Simulation summary

crystal, symmetry, theory, density [g/cm³], mean distance to the nearest neighbour [Å], lattice constant a [Å], lattice constant c [Å], mean distance from the Sc site to its 6 nearest neighbours [Å], measured
Sc2O3, R-3c, DFT-PBEsol, 3.981, 2.056, 5.312, 14.12, 2.119, "Sc2O3 (Ia-3): density = 3.864 g/cm³ (powder, given as specific gravity)"